Computed values

compound; symmetry; theory; speed of sound (shear waves, polycrystal) [km/s]; Debye temperature derived from elastic moduli [K]
HfGe2SiO8; Immm; DFT (PBEsol); 4.198; 649.8
Ni3Cu2Ag4; Cm, monoclinic; PET-OMat-S (machine-learned potential); 1.828; 254.5